Computed values

r2SCAN+rVV10 predicts that a single Mo adatom on one pseudomorphic layer of Ir grown on Cu(111) (remark: this method missed its lab check on metal adatoms; the added element's arrangement is assumed) has an energy change on adsorbing an isolated atom on the surface (negative if bound) of -4.970 eV.
r2SCAN+rVV10 gives a single Cu adatom on the Ru(0001) surface alloy with 25 at.% Pd in the outermost layer (remark: this method missed its lab check on metal adatoms; the added element's arrangement is assumed) an energy change on adsorbing an isolated atom on the surface (negative if bound) of -3.591 eV.
RPBE gives Mo/Pd(100) (single adatom) (remark: the same calculation in r2SCAN+rVV10 missed its lab check on metal adatoms; the adatom is metastable, as it's lower once it enters or rearranges the surface; the program warned about an electronic state; functionals disagree on its spin; the slab's magnetism may be an artefact) an energy change on adsorbing an isolated atom on the surface (negative if bound) of -4.335 eV.
r2SCAN+rVV10 gives a single W adatom on clean tetragonal W₂N(001) (β-Mo₂N structure) (remark: this method missed its lab check on metal adatoms; the adatom is metastable, as it's lower once it enters or rearranges the surface; the slab's magnetism may be an artefact; the surface is metastable, as it has a lower form) an energy change on adsorbing an isolated atom on the surface (negative if bound) of -5.800 eV.
rev-vdW-DF2 predicts that an isolated Mn atom on a single WSe₂ layer (remark: the same calculation in r2SCAN+rVV10 missed its lab check on metal adatoms) has an energy change on adsorbing an isolated atom on the surface (negative if bound) of -0.453 eV.
PBEsol gives a single Ir adatom on W(110) with both in-plane lattice constants reduced by 3% (remark: the same calculation in r2SCAN+rVV10 missed its lab check on metal adatoms) an energy change on adsorbing an isolated atom on the surface (negative if bound) of -8.390 eV.
PBEsol gives a single Cu adatom on Mo(110) with Ga in a quarter of its top layer (remark: the same calculation in r2SCAN+rVV10 missed its lab check on metal adatoms; the added element's arrangement is assumed) an energy change on adsorbing an isolated atom on the surface (negative if bound) of -3.583 eV.
rev-vdW-DF2 predicts that an isolated Cu atom adsorbed on the basal plane of single-layer 1T-HfS₂ (remark: the same calculation in r2SCAN+rVV10 missed its lab check on metal adatoms) has an energy change on adsorbing an isolated atom on the surface (negative if bound) of -2.585 eV.
r2SCAN+rVV10 predicts that a single Mo adatom on the Co(0001) surface alloy with 25 at.% Ta in the outermost layer (remark: this method missed its lab check on metal adatoms; the added element's arrangement is assumed) has an energy change on adsorbing an isolated atom on the surface (negative if bound) of -4.393 eV.
PBEsol gives a single Rh adatom on Rh(111) under 1.5% biaxial tensile strain (remark: the same calculation in r2SCAN+rVV10 missed its lab check on metal adatoms; functionals disagree on its spin) an energy change on adsorbing an isolated atom on the surface (negative if bound) of -5.035 eV.
PBEsol predicts that Pd/Ag(111) (single adatom) (remark: the same calculation in r2SCAN+rVV10 missed its lab check on metal adatoms) has an energy change on adsorbing an isolated atom on the surface (negative if bound) of -2.974 eV.
rev-vdW-DF2 predicts that a single H adatom on clean Si(100)-p(2×2) with buckled dimers (remark: not checked against measurements) has an energy change on adsorbing an isolated atom on the surface (negative if bound) of -3.192 eV.
r2SCAN+rVV10 gives a single Rh adatom on Ta(100) (remark: this method missed its lab check on metal adatoms) an energy change on adsorbing an isolated atom on the surface (negative if bound) of -7.330 eV.
r2SCAN+rVV10 gives a single S atom adsorbed on clean TiN(100) (remark: not checked against measurements; the program warned about an electronic state) an energy change on adsorbing an isolated atom on the surface (negative if bound) of -4.213 eV.
RPBE predicts that Si/Al(111) (single adatom) (remark: not checked against measurements) has an energy change on adsorbing an isolated atom on the surface (negative if bound) of -3.751 eV.
RPBE gives Ru/Mg(0001) (single adatom) (remark: the same calculation in r2SCAN+rVV10 missed its lab check on metal adatoms; the adatom is metastable, as it's lower once it enters or rearranges the surface; functionals disagree on its spin) an energy change on adsorbing an isolated atom on the surface (negative if bound) of -3.094 eV.
r2SCAN+rVV10 predicts that a single Ir adatom on a pseudomorphic Ru monolayer on Ir(111) (remark: this method missed its lab check on metal adatoms; the program warned about an electronic state; the added element's arrangement is assumed) has an energy change on adsorbing an isolated atom on the surface (negative if bound) of -6.510 eV.
r2SCAN+rVV10 predicts that a single Si atom adsorbed on the pristine β-Si₃N₄(0001) surface (remark: not checked against measurements; the adatom is metastable, as it's lower once it enters or rearranges the surface; the program warned about an electronic state; the surface is metastable, as it has a lower form) has an energy change on adsorbing an isolated atom on the surface (negative if bound) of -4.856 eV.
RPBE gives a single Al adatom on θ-TaN(0001), with a full layer of NH in the places of the next N (remark: the same calculation in r2SCAN+rVV10 missed its lab check on metal adatoms; an idealized termination) an energy change on adsorbing an isolated atom on the surface (negative if bound) of -2.963 eV.
r2SCAN+rVV10 gives Ru/Re(0001) (single adatom) (remark: this method missed its lab check on metal adatoms) an energy change on adsorbing an isolated atom on the surface (negative if bound) of -5.625 eV.
PBEsol predicts that a single Fe adatom on graphene (remark: the same calculation in r2SCAN+rVV10 missed its lab check on metal adatoms; functionals disagree on its spin) has an energy change on adsorbing an isolated atom on the surface (negative if bound) of -1.449 eV.
RPBE predicts that a single Ti adatom on bare TiC(100) (remark: the same calculation in r2SCAN+rVV10 missed its lab check on metal adatoms) has an energy change on adsorbing an isolated atom on the surface (negative if bound) of -3.561 eV.